Relaxed structures from a DFT study of the reaction O-H* + Hf(NMe2)4 → O-Hf(NMe2)3* + HNMe2 (first ligand exchange) on hydroxylated rutile SnO2(110), with 4.7 terminal OH and 4.7 bridging OH per nm²

They can include metastable forms and reference structures, such as a clean host or a free molecule. Learned potentials proposed many of the starting structures, and made any amorphous part.

A slab (C8H48HfN4O108Sn48), relaxed in r2SCAN+rVV10 with the first 90 atoms held:
217
Lattice="11.7086 0 0 4.0184 10.9974 0 0 0 35" pbc="T T F"
H 0.828 0.143 6.003
H 3.453 1.976 6.006
H 6.062 3.806 6
H 8.692 5.643 6.003
H 11.317 7.475 6.007
H 13.927 9.304 6.001
O 2.922 1.295 6.444
O 5.537 3.125 6.444
O 8.164 4.962 6.444
O 10.786 6.794 6.445
O 13.402 8.622 6.445
O 4.319 10.459 6.444
H 6.565 1.755 6.693
H 9.187 3.588 6.692
H 11.807 5.422 6.694
H 2.718 7.256 6.695
H 5.341 9.089 6.694
H 7.963 10.921 6.693
O 7.095 1.01 7.107
O 9.716 2.843 7.107
O 12.337 4.676 7.109
O 3.249 6.51 7.108
O 5.871 8.343 7.108
O 8.492 10.176 7.108
O 9.669 0.12 8.24
O 12.29 1.953 8.241
O 3.202 3.786 8.242
O 5.824 5.619 8.24
O 8.445 7.452 8.241
O 11.066 9.284 8.242
Sn 2.659 1.777 8.392
Sn 5.279 3.61 8.392
Sn 7.901 5.443 8.391
Sn 10.522 7.275 8.392
Sn 13.143 9.109 8.392
Sn 4.056 10.942 8.392
Sn 8.5 1.793 8.464
Sn 11.122 3.626 8.466
Sn 2.034 5.459 8.466
Sn 4.655 7.292 8.465
Sn 7.277 9.125 8.466
Sn 9.898 10.958 8.466
O 4.719 1.633 8.638
O 7.339 3.466 8.635
O 9.961 5.299 8.638
O 12.582 7.132 8.639
O 3.494 8.965 8.635
O 6.116 10.798 8.637
O 7.262 0.776 9.745
O 9.883 2.609 9.745
O 12.504 4.442 9.746
O 3.417 6.274 9.745
O 6.038 8.107 9.745
O 8.659 9.94 9.746
O 11.658 0.071 10.449
O 2.571 1.904 10.45
O 5.192 3.738 10.449
O 7.813 5.571 10.449
O 10.434 7.403 10.45
O 13.055 9.236 10.45
Sn 1.314 0.911 11.747
O 5.114 1.058 11.712
Sn 3.936 2.744 11.747
O 7.735 2.891 11.712
Sn 6.556 4.577 11.747
O 10.356 4.724 11.713
Sn 9.178 6.41 11.747
O 12.977 6.557 11.713
Sn 11.799 8.243 11.747
O 3.89 8.39 11.713
Sn 14.42 10.076 11.748
O 6.511 10.223 11.714
Sn 7.173 0.905 11.802
Sn 9.794 2.737 11.802
Sn 12.415 4.57 11.802
Sn 3.328 6.403 11.802
Sn 5.949 8.236 11.802
Sn 8.57 10.069 11.802
O 9.226 0.759 11.857
O 11.847 2.592 11.857
O 2.76 4.425 11.857
O 5.381 6.258 11.858
O 8.002 8.091 11.858
O 10.623 9.924 11.857
O 2.657 1.782 13.054
O 5.278 3.615 13.054
O 7.899 5.448 13.054
O 10.52 7.281 13.055
O 13.141 9.114 13.055
O 4.054 10.947 13.054
O 9.735 2.81 13.847
O 12.361 4.648 13.846
O 3.274 6.481 13.844
O 5.908 8.303 13.847
O 7.128 0.966 13.853
O 8.528 10.135 13.852
O 12.259 1.999 15.029
O 3.176 3.837 15.027
O 11.039 9.328 15.049
Sn 11.701 0.024 15.105
O 9.644 0.167 15.062
Sn 2.609 1.852 15.094
Sn 5.222 3.68 15.109
Sn 11.085 3.676 15.148
Sn 7.846 5.516 15.097
O 5.791 5.66 15.057
Sn 4.621 7.348 15.142
Sn 10.472 7.35 15.099
O 8.418 7.497 15.052
Sn 13.093 9.186 15.097
Sn 5.843 0.01 15.164
O 4.672 1.695 15.178
Sn 8.459 1.844 15.161
O 7.281 3.53 15.192
O 9.907 5.365 15.194
Sn 13.709 5.511 15.152
O 12.531 7.199 15.192
O 3.444 9.035 15.194
Sn 7.25 9.183 15.16
O 6.066 10.857 15.174
O 9.825 2.688 16.445
O 12.45 4.519 16.447
O 3.364 6.365 16.446
O 5.984 8.19 16.444
O 7.197 0.848 16.472
O 8.606 10.028 16.479
O 2.539 1.963 17.115
O 11.651 0.145 17.167
O 5.121 3.77 17.174
O 7.752 5.64 17.15
O 10.383 7.488 17.156
O 13.005 9.316 17.154
O 7.678 2.951 18.237
O 10.308 4.795 18.267
O 12.921 6.62 18.273
O 3.854 8.457 18.279
O 6.485 10.275 18.331
O 5.065 1.087 18.401
Sn 6.509 4.614 18.423
Sn 9.144 6.45 18.419
Sn 11.773 8.291 18.43
Sn 14.403 10.137 18.415
Sn 1.316 0.993 18.467
Sn 7.13 0.975 18.535
Sn 3.862 2.773 18.484
Sn 9.734 2.817 18.499
Sn 12.374 4.63 18.504
Sn 3.276 6.483 18.5
Sn 5.906 8.298 18.485
O 11.785 2.643 18.639
O 2.736 4.502 18.644
O 7.98 8.117 18.642
Sn 8.521 10.133 18.56
O 9.205 0.798 18.652
O 5.355 6.3 18.662
O 10.598 9.958 18.734
O 2.618 1.829 19.732
O 5.315 3.585 19.812
O 7.927 5.397 19.78
O 10.557 7.232 19.794
O 13.206 9.059 19.771
O 4.074 10.91 19.803
H 5.869 2.846 20.205
H 8.461 4.646 20.184
H 11.089 6.479 20.192
H 13.74 8.309 20.178
H 4.599 10.163 20.197
O 6.975 1.56 20.468
O 9.44 3.27 20.456
O 12.101 5.099 20.466
O 3.016 6.95 20.463
O 5.696 8.773 20.462
O 8.21 10.128 20.65
H 7.419 9.543 20.711
H 8.796 2.628 20.8
H 11.53 4.432 20.872
H 2.448 6.279 20.869
H 5.23 8.069 20.934
H 6.677 0.88 21.119
H 3.041 1.267 21.228
H 10.85 9.09 21.528
H 8.973 7.768 21.597
H 12.24 10.164 21.662
H 7.389 7.028 21.815
H 0.967 1.646 22.054
H 2.761 3.344 22.11
C 11.379 9.763 22.207
N 3.041 1.252 22.274
H 4.443 2.823 22.283
C 8.229 7.497 22.346
H 5.409 10.94 22.294
C 1.628 0.964 22.598
C 3.423 2.636 22.621
N 10.503 10.833 22.664
Hf 8.47 10.548 22.815
H 8.034 1.242 22.961
H 8.672 6.728 22.997
H 11.767 9.169 23.049
N 7.8 8.651 23.114
C 7.217 0.762 23.518
H 5.905 7.853 23.599
H 1.448 1.059 23.667
H 3.375 2.797 23.695
H 6.557 1.545 23.896
C 6.8 8.268 24.089
H 7.664 0.247 24.379
H 6.49 9.126 24.688
N 4.187 0.144 24.769
H 7.177 7.491 24.771
H 9.725 9.665 24.955
H 2.69 1.585 25.116
C 9.087 10.303 25.577
C 3.383 0.945 25.656
H 8.513 9.636 26.237
H 9.75 10.912 26.207
H 2.787 0.318 26.338
H 4.005 1.595 26.292

A slab (C8H48HfN4O108Sn48), relaxed in r2SCAN+rVV10 with the first 90 atoms held:
217
Lattice="11.7086 0 0 4.0184 10.9974 0 0 0 35" pbc="T T F"
H 0.828 0.143 6.003
H 3.453 1.976 6.006
H 6.062 3.806 6
H 8.692 5.643 6.003
H 11.317 7.475 6.007
H 13.927 9.304 6.001
O 2.922 1.295 6.444
O 5.537 3.125 6.444
O 8.164 4.962 6.444
O 10.786 6.794 6.445
O 13.402 8.622 6.445
O 4.319 10.459 6.444
H 6.565 1.755 6.693
H 9.187 3.588 6.692
H 11.807 5.422 6.694
H 2.718 7.256 6.695
H 5.341 9.089 6.694
H 7.963 10.921 6.693
O 7.095 1.01 7.107
O 9.716 2.843 7.107
O 12.337 4.676 7.109
O 3.249 6.51 7.108
O 5.871 8.343 7.108
O 8.492 10.176 7.108
O 9.669 0.12 8.24
O 12.29 1.953 8.241
O 3.202 3.786 8.242
O 5.824 5.619 8.24
O 8.445 7.452 8.241
O 11.066 9.284 8.242
Sn 2.659 1.777 8.392
Sn 5.279 3.61 8.392
Sn 7.901 5.443 8.391
Sn 10.522 7.275 8.392
Sn 13.143 9.109 8.392
Sn 4.056 10.942 8.392
Sn 8.5 1.793 8.464
Sn 11.122 3.626 8.466
Sn 2.034 5.459 8.466
Sn 4.655 7.292 8.465
Sn 7.277 9.125 8.466
Sn 9.898 10.958 8.466
O 4.719 1.633 8.638
O 7.339 3.466 8.635
O 9.961 5.299 8.638
O 12.582 7.132 8.639
O 3.494 8.965 8.635
O 6.116 10.798 8.637
O 7.262 0.776 9.745
O 9.883 2.609 9.745
O 12.504 4.442 9.746
O 3.417 6.274 9.745
O 6.038 8.107 9.745
O 8.659 9.94 9.746
O 11.658 0.071 10.449
O 2.571 1.904 10.45
O 5.192 3.738 10.449
O 7.813 5.571 10.449
O 10.434 7.403 10.45
O 13.055 9.236 10.45
Sn 1.314 0.911 11.747
O 5.114 1.058 11.712
Sn 3.936 2.744 11.747
O 7.735 2.891 11.712
Sn 6.556 4.577 11.747
O 10.356 4.724 11.713
Sn 9.178 6.41 11.747
O 12.977 6.557 11.713
Sn 11.799 8.243 11.747
O 3.89 8.39 11.713
Sn 14.42 10.076 11.748
O 6.511 10.223 11.714
Sn 7.173 0.905 11.802
Sn 9.794 2.737 11.802
Sn 12.415 4.57 11.802
Sn 3.328 6.403 11.802
Sn 5.949 8.236 11.802
Sn 8.57 10.069 11.802
O 9.226 0.759 11.857
O 11.847 2.592 11.857
O 2.76 4.425 11.857
O 5.381 6.258 11.858
O 8.002 8.091 11.858
O 10.623 9.924 11.857
O 2.657 1.782 13.054
O 5.278 3.615 13.054
O 7.899 5.448 13.054
O 10.52 7.281 13.055
O 13.141 9.114 13.055
O 4.054 10.947 13.054
O 7.119 0.978 13.851
O 9.746 2.814 13.854
O 12.366 4.648 13.858
O 3.282 6.465 13.855
O 5.904 8.299 13.856
O 8.523 10.13 13.854
O 12.268 2.007 15.046
Sn 5.839 0.01 15.147
Sn 11.697 0.019 15.084
O 9.635 0.165 15.05
Sn 2.603 1.847 15.105
Sn 5.226 3.682 15.091
O 3.17 3.827 15.071
Sn 7.852 5.515 15.094
O 5.796 5.663 15.065
Sn 10.475 7.35 15.1
O 8.421 7.496 15.07
Sn 13.096 9.185 15.103
O 11.041 9.328 15.073
O 4.66 1.695 15.209
Sn 8.468 1.847 15.154
O 7.285 3.53 15.201
Sn 11.094 3.683 15.164
O 9.912 5.367 15.206
Sn 13.711 5.514 15.158
O 12.534 7.201 15.213
Sn 4.62 7.344 15.155
O 3.441 9.024 15.187
Sn 7.24 9.174 15.16
O 6.072 10.86 15.184
O 7.191 0.852 16.452
O 9.833 2.693 16.461
O 12.453 4.553 16.482
O 3.357 6.365 16.475
O 5.968 8.194 16.474
O 8.602 10.015 16.47
O 11.632 0.123 17.104
O 5.128 3.8 17.15
O 2.503 1.945 17.186
O 7.771 5.638 17.155
O 10.41 7.464 17.176
O 13.037 9.295 17.181
O 5.049 1.089 18.335
O 7.69 2.95 18.259
O 10.314 4.793 18.314
Sn 3.89 2.774 18.421
Sn 6.533 4.606 18.405
Sn 9.149 6.448 18.44
O 12.976 6.643 18.416
Sn 11.774 8.305 18.444
O 3.853 8.435 18.385
Sn 14.416 10.167 18.441
O 6.466 10.262 18.37
Sn 1.238 0.937 18.476
Sn 7.119 0.977 18.493
Sn 9.758 2.799 18.515
Sn 12.376 4.651 18.54
Sn 3.31 6.469 18.526
Sn 5.896 8.296 18.527
Sn 8.517 10.109 18.521
O 9.165 0.808 18.622
O 11.831 2.67 18.662
O 2.757 4.48 18.72
O 5.363 6.276 18.683
O 7.968 8.1 18.657
O 10.594 9.963 18.718
O 5.335 3.504 19.74
O 15.718 10.99 19.707
O 2.67 1.769 19.83
O 7.92 5.397 19.801
O 10.545 7.261 19.821
O 13.141 9.129 19.826
H 5.873 2.772 20.166
H 8.451 4.647 20.202
H 11.073 6.518 20.233
H 3.158 1.068 20.308
H 13.65 8.416 20.266
O 6.936 1.484 20.469
O 9.453 3.244 20.474
O 12.131 5.124 20.506
O 8.159 10.343 20.523
O 3.204 6.962 20.634
O 5.728 8.439 20.606
H 8.829 2.593 20.832
H 11.597 4.441 20.935
H 6.458 9.036 20.858
H 6.48 0.793 20.962
H 2.566 6.336 21.017
H 5.211 5.333 21.07
H 8.823 9.899 21.062
H 4.014 10.324 21.196
H 10.043 0.635 21.667
H 0.659 1.249 22.109
C 5.257 4.968 22.09
H 4.56 4.119 22.171
H 13.486 10.044 22.217
N 3.883 10.285 22.234
H 6.273 4.568 22.256
H 7.395 7.432 22.33
Hf 4.445 7.93 22.354
C 14.223 10.826 22.389
H 5.866 10.969 22.474
C 0.831 0.319 22.662
H 2.301 5.873 22.982
N 4.932 6.019 23.003
H 8.137 8.772 23.233
C 7.366 7.984 23.273
H 10.069 0.227 23.394
H 12.618 6.879 23.432
N 6.058 8.549 23.52
N 14.504 7.83 23.619
H 0.721 0.518 23.728
C 13.666 6.645 23.672
H 7.667 7.289 24.073
C 5.068 5.624 24.377
H 13.031 9.065 24.525
H 4.43 4.756 24.607
H 6.103 5.322 24.608
H 13.674 6.198 24.678
C 14.077 8.747 24.651
H 14.697 9.641 24.671
C 6.041 9.248 24.778
H 6.751 10.091 24.79
H 4.789 6.44 25.044
H 5.049 9.642 25.001
H 14.147 8.272 25.642
H 6.327 8.583 25.609

A slab (C8H48HfN4O108Sn48, net moment 2 μB), relaxed in r2SCAN+rVV10 with the first 90 atoms held:
217
Lattice="11.7086 0 0 4.0184 10.9974 0 0 0 35" pbc="T T F"
H 0.828 0.143 6.003
H 3.453 1.976 6.006
H 6.062 3.806 6
H 8.692 5.643 6.003
H 11.317 7.475 6.007
H 13.927 9.304 6.001
O 2.922 1.295 6.444
O 5.537 3.125 6.444
O 8.164 4.962 6.444
O 10.786 6.794 6.445
O 13.402 8.622 6.445
O 4.319 10.459 6.444
H 6.565 1.755 6.693
H 9.187 3.588 6.692
H 11.807 5.422 6.694
H 2.718 7.256 6.695
H 5.341 9.089 6.694
H 7.963 10.921 6.693
O 7.095 1.01 7.107
O 9.716 2.843 7.107
O 12.337 4.676 7.109
O 3.249 6.51 7.108
O 5.871 8.343 7.108
O 8.492 10.176 7.108
O 9.669 0.12 8.24
O 12.29 1.953 8.241
O 3.202 3.786 8.242
O 5.824 5.619 8.24
O 8.445 7.452 8.241
O 11.066 9.284 8.242
Sn 2.659 1.777 8.392
Sn 5.279 3.61 8.392
Sn 7.901 5.443 8.391
Sn 10.522 7.275 8.392
Sn 13.143 9.109 8.392
Sn 4.056 10.942 8.392
Sn 8.5 1.793 8.464
Sn 11.122 3.626 8.466
Sn 2.034 5.459 8.466
Sn 4.655 7.292 8.465
Sn 7.277 9.125 8.466
Sn 9.898 10.958 8.466
O 4.719 1.633 8.638
O 7.339 3.466 8.635
O 9.961 5.299 8.638
O 12.582 7.132 8.639
O 3.494 8.965 8.635
O 6.116 10.798 8.637
O 7.262 0.776 9.745
O 9.883 2.609 9.745
O 12.504 4.442 9.746
O 3.417 6.274 9.745
O 6.038 8.107 9.745
O 8.659 9.94 9.746
O 11.658 0.071 10.449
O 2.571 1.904 10.45
O 5.192 3.738 10.449
O 7.813 5.571 10.449
O 10.434 7.403 10.45
O 13.055 9.236 10.45
Sn 1.314 0.911 11.747
O 5.114 1.058 11.712
Sn 3.936 2.744 11.747
O 7.735 2.891 11.712
Sn 6.556 4.577 11.747
O 10.356 4.724 11.713
Sn 9.178 6.41 11.747
O 12.977 6.557 11.713
Sn 11.799 8.243 11.747
O 3.89 8.39 11.713
Sn 14.42 10.076 11.748
O 6.511 10.223 11.714
Sn 7.173 0.905 11.802
Sn 9.794 2.737 11.802
Sn 12.415 4.57 11.802
Sn 3.328 6.403 11.802
Sn 5.949 8.236 11.802
Sn 8.57 10.069 11.802
O 9.226 0.759 11.857
O 11.847 2.592 11.857
O 2.76 4.425 11.857
O 5.381 6.258 11.858
O 8.002 8.091 11.858
O 10.623 9.924 11.857
O 2.657 1.782 13.054
O 5.278 3.615 13.054
O 7.899 5.448 13.054
O 10.52 7.281 13.055
O 13.141 9.114 13.055
O 4.054 10.947 13.054
O 7.122 0.976 13.86
O 9.746 2.811 13.863
O 12.36 4.642 13.861
O 3.279 6.464 13.852
O 5.911 8.302 13.855
O 8.528 10.131 13.86
Sn 11.698 0.018 15.088
O 9.638 0.164 15.072
Sn 2.605 1.844 15.108
O 12.267 2.005 15.069
Sn 5.227 3.679 15.092
O 3.17 3.826 15.088
Sn 7.853 5.513 15.092
Sn 13.705 5.509 15.146
O 5.795 5.662 15.078
Sn 4.623 7.345 15.131
Sn 10.477 7.349 15.097
O 8.421 7.496 15.087
Sn 13.098 9.185 15.102
O 11.043 9.328 15.093
Sn 5.843 0.011 15.154
O 4.661 1.694 15.226
Sn 8.467 1.846 15.162
O 7.284 3.529 15.218
Sn 11.09 3.68 15.17
O 9.912 5.366 15.222
O 12.536 7.2 15.225
O 3.444 9.023 15.2
Sn 7.246 9.177 15.157
O 6.071 10.858 15.2
O 7.189 0.854 16.474
O 9.83 2.694 16.481
O 12.452 4.557 16.493
O 3.361 6.367 16.459
O 5.961 8.198 16.471
O 8.597 10.022 16.487
O 11.638 0.113 17.127
O 2.509 1.935 17.206
O 5.129 3.792 17.168
O 7.772 5.634 17.163
O 10.416 7.463 17.184
O 13.046 9.292 17.198
O 7.687 2.948 18.296
O 10.321 4.792 18.348
O 5.046 1.093 18.392
Sn 3.889 2.776 18.442
Sn 6.534 4.603 18.409
Sn 9.154 6.447 18.435
O 12.987 6.648 18.446
Sn 11.773 8.309 18.447
O 3.851 8.424 18.448
O 6.462 10.254 18.421
Sn 1.237 0.937 18.493
Sn 7.12 0.976 18.514
Sn 9.761 2.796 18.531
Sn 12.379 4.651 18.543
Sn 3.32 6.449 18.478
Sn 5.901 8.285 18.504
Sn 8.516 10.106 18.532
Sn 14.417 10.168 18.457
O 9.168 0.805 18.661
O 11.833 2.668 18.695
O 2.756 4.478 18.725
O 5.368 6.275 18.699
O 7.966 8.093 18.672
O 10.591 9.963 18.749
O 4.018 10.976 19.744
O 5.308 3.56 19.8
O 7.939 5.39 19.808
O 10.546 7.262 19.837
O 2.667 1.77 19.863
O 13.133 9.129 19.859
H 5.848 2.816 20.194
H 8.473 4.634 20.198
H 11.075 6.521 20.241
H 3.166 1.064 20.319
H 13.629 8.396 20.264
O 6.928 1.487 20.5
O 9.445 3.234 20.499
O 12.175 5.122 20.527
O 3.217 6.841 20.646
O 5.755 8.378 20.628
O 8.161 10.288 20.559
H 8.807 2.583 20.833
H 6.478 8.999 20.848
H 2.523 6.228 20.949
H 6.443 0.798 20.968
H 11.651 4.433 20.957
H 8.892 9.894 21.048
H 4.116 10.247 21.156
H 6.237 5.586 21.333
H 10.278 0.605 21.789
H 7.607 7.6 22.067
H 5.769 4.108 22.178
Hf 4.392 7.764 22.214
H 13.593 10.028 22.201
N 4.006 10.095 22.2
C 6.061 5.156 22.317
H 0.897 1.004 22.35
H 6.042 10.633 22.426
C 14.394 10.726 22.437
C 5.057 10.986 22.733
H 7.012 5.164 22.87
H 2.337 5.729 22.879
N 5.03 5.873 23.023
H 12.651 6.794 23.105
C 7.501 7.914 23.105
H 8.112 8.816 23.261
N 6.125 8.178 23.449
H 10.285 0.046 23.474
C 13.642 6.531 23.501
N 2.821 7.688 23.55
H 7.929 7.129 23.748
H 0.995 0.009 23.824
H 4.498 4.338 24.337
C 4.854 5.377 24.36
H 13.067 8.945 24.442
H 13.492 6.105 24.504
C 14.089 8.571 24.604
H 14.745 9.435 24.699
H 5.81 5.368 24.907
H 4.138 5.986 24.908
C 6 8.46 24.857
H 4.962 8.639 25.136
H 6.592 9.345 25.13
H 6.378 7.626 25.469
H 14.087 8.046 25.573

A slab (C8H48HfN4O108Sn48), relaxed in r2SCAN+rVV10 with the first 90 atoms held:
217
Lattice="11.7086 0 0 4.0184 10.9974 0 0 0 35" pbc="T T F"
H 0.828 0.143 6.003
H 3.453 1.976 6.006
H 6.062 3.806 6
H 8.692 5.643 6.003
H 11.317 7.475 6.007
H 13.927 9.304 6.001
O 2.922 1.295 6.444
O 5.537 3.125 6.444
O 8.164 4.962 6.444
O 10.786 6.794 6.445
O 13.402 8.622 6.445
O 4.319 10.459 6.444
H 6.565 1.755 6.693
H 9.187 3.588 6.692
H 11.807 5.422 6.694
H 2.718 7.256 6.695
H 5.341 9.089 6.694
H 7.963 10.921 6.693
O 7.095 1.01 7.107
O 9.716 2.843 7.107
O 12.337 4.676 7.109
O 3.249 6.51 7.108
O 5.871 8.343 7.108
O 8.492 10.176 7.108
O 9.669 0.12 8.24
O 12.29 1.953 8.241
O 3.202 3.786 8.242
O 5.824 5.619 8.24
O 8.445 7.452 8.241
O 11.066 9.284 8.242
Sn 2.659 1.777 8.392
Sn 5.279 3.61 8.392
Sn 7.901 5.443 8.391
Sn 10.522 7.275 8.392
Sn 13.143 9.109 8.392
Sn 4.056 10.942 8.392
Sn 8.5 1.793 8.464
Sn 11.122 3.626 8.466
Sn 2.034 5.459 8.466
Sn 4.655 7.292 8.465
Sn 7.277 9.125 8.466
Sn 9.898 10.958 8.466
O 4.719 1.633 8.638
O 7.339 3.466 8.635
O 9.961 5.299 8.638
O 12.582 7.132 8.639
O 3.494 8.965 8.635
O 6.116 10.798 8.637
O 7.262 0.776 9.745
O 9.883 2.609 9.745
O 12.504 4.442 9.746
O 3.417 6.274 9.745
O 6.038 8.107 9.745
O 8.659 9.94 9.746
O 11.658 0.071 10.449
O 2.571 1.904 10.45
O 5.192 3.738 10.449
O 7.813 5.571 10.449
O 10.434 7.403 10.45
O 13.055 9.236 10.45
Sn 1.314 0.911 11.747
O 5.114 1.058 11.712
Sn 3.936 2.744 11.747
O 7.735 2.891 11.712
Sn 6.556 4.577 11.747
O 10.356 4.724 11.713
Sn 9.178 6.41 11.747
O 12.977 6.557 11.713
Sn 11.799 8.243 11.747
O 3.89 8.39 11.713
Sn 14.42 10.076 11.748
O 6.511 10.223 11.714
Sn 7.173 0.905 11.802
Sn 9.794 2.737 11.802
Sn 12.415 4.57 11.802
Sn 3.328 6.403 11.802
Sn 5.949 8.236 11.802
Sn 8.57 10.069 11.802
O 9.226 0.759 11.857
O 11.847 2.592 11.857
O 2.76 4.425 11.857
O 5.381 6.258 11.858
O 8.002 8.091 11.858
O 10.623 9.924 11.857
O 2.657 1.782 13.054
O 5.278 3.615 13.054
O 7.899 5.448 13.054
O 10.52 7.281 13.055
O 13.141 9.114 13.055
O 4.054 10.947 13.054
O 9.734 2.811 13.846
O 12.362 4.649 13.847
O 3.275 6.48 13.845
O 5.91 8.302 13.85
O 7.126 0.964 13.855
O 8.528 10.133 13.855
O 12.26 1.999 15.03
O 3.175 3.836 15.031
Sn 11.701 0.024 15.106
O 9.644 0.167 15.065
Sn 2.61 1.85 15.094
Sn 5.222 3.678 15.105
Sn 11.087 3.676 15.142
Sn 7.847 5.516 15.097
O 5.793 5.659 15.063
Sn 4.622 7.348 15.142
Sn 10.473 7.349 15.097
O 8.42 7.495 15.059
Sn 13.094 9.185 15.096
O 11.04 9.328 15.056
Sn 5.841 0.008 15.17
O 4.671 1.694 15.177
Sn 8.458 1.843 15.156
O 7.283 3.531 15.195
O 9.906 5.363 15.2
Sn 13.71 5.511 15.154
O 12.532 7.198 15.191
O 3.445 9.035 15.197
Sn 7.252 9.183 15.165
O 6.066 10.857 15.179
O 9.831 2.683 16.442
O 3.364 6.365 16.447
O 5.984 8.19 16.448
O 7.193 0.861 16.475
O 12.443 4.52 16.45
O 8.604 10.029 16.489
O 2.538 1.96 17.117
O 11.652 0.15 17.174
O 5.125 3.756 17.17
O 7.753 5.638 17.158
O 10.39 7.478 17.155
O 13.01 9.313 17.152
O 7.704 2.97 18.252
O 10.299 4.784 18.3
O 12.919 6.621 18.272
O 3.855 8.456 18.279
O 6.489 10.271 18.343
O 5.064 1.085 18.413
Sn 6.501 4.61 18.415
Sn 9.147 6.451 18.416
Sn 11.774 8.295 18.429
Sn 14.405 10.133 18.416
Sn 1.325 0.988 18.474
Sn 7.123 0.978 18.532
Sn 3.858 2.772 18.486
Sn 9.743 2.802 18.487
Sn 12.375 4.632 18.504
Sn 3.276 6.484 18.5
Sn 5.907 8.295 18.489
O 2.734 4.502 18.641
O 7.98 8.109 18.644
Sn 8.526 10.128 18.58
O 9.198 0.789 18.659
O 11.792 2.641 18.661
O 5.354 6.297 18.659
O 10.602 9.96 18.713
O 2.623 1.827 19.74
O 5.313 3.587 19.804
O 7.906 5.416 19.789
O 10.552 7.233 19.791
O 13.208 9.058 19.772
O 4.069 10.915 19.814
H 5.86 2.825 20.183
H 11.094 6.49 20.19
H 13.741 8.308 20.181
H 4.593 10.166 20.207
H 8.389 4.727 20.291
O 6.858 1.524 20.469
O 9.444 3.106 20.488
O 12.127 5.125 20.468
O 3.019 6.948 20.463
O 5.684 8.767 20.463
H 7.687 1.948 20.749
H 7.43 9.517 20.727
O 8.226 10.093 20.669
H 11.552 4.47 20.885
H 2.447 6.281 20.868
H 5.204 8.067 20.928
H 9.975 2.506 21.023
H 3.201 1.251 21.245
H 10.769 9.025 21.486
H 11.975 10.312 21.459
H 8.95 7.661 21.665
H 7.337 6.96 21.774
H 1.177 1.867 22.03
H 3.135 3.373 22.067
C 11.352 9.697 22.119
H 1.422 0.127 22.256
N 3.19 1.267 22.285
H 4.746 2.68 22.323
C 8.149 7.409 22.362
C 1.752 1.116 22.582
C 3.698 2.613 22.618
H 12.027 9.082 22.735
Hf 8.477 10.448 22.865
N 10.495 10.526 22.933
H 7.818 1.149 23.035
H 8.528 6.633 23.046
N 7.694 8.578 23.087
H 5.743 7.836 23.419
H 1.558 1.215 23.647
C 7.244 0.483 23.699
H 3.623 2.804 23.685
C 6.604 8.241 23.976
H 6.592 1.099 24.321
H 11.988 10.976 24.356
H 6.267 9.121 24.529
H 6.9 7.473 24.707
N 4.13 0.035 24.825
H 2.821 1.671 25.066
H 9.465 9.397 25.143
C 3.369 0.937 25.651
C 8.87 10.118 25.707
H 2.637 0.4 26.275
H 4.02 1.492 26.344
H 8.178 9.55 26.347
H 9.557 10.667 26.368
